Computed values

| formula | symmetry | case | method | result |
|---|---|---|---|---|
| rhombohedral LaPdAsO | R$\bar{3}$m, No. 166 | - | r2SCAN | energy of formation -2.01 eV per atom |
| monoclinic ordered Ba$_{0.5}$Sr$_{0.5}$Hf$_{0.25}$Zr$_{0.75}$O$_{3}$ | Pc, No. 7 | - | r2SCAN | density 6.33 g/cm³; energy above competing phases 12 meV/atom; cohesive energy 6.86 eV/atom |
| triclinic Rb$_{3}$TlCu$_{2}$Nb$_{2}$O$_{2}$Te$_{6}$ | P$\bar{1}$, No. 2 | - | r2SCAN | net moment 0.00 μB per atom |
| orthorhombic Cs$_{2}$AgSbTe$_{4}$ | Fddd, No. 70 | neutral vacancy on the silver sublattice | r2SCAN | change of the net moment by a vacancy 0.00 μB |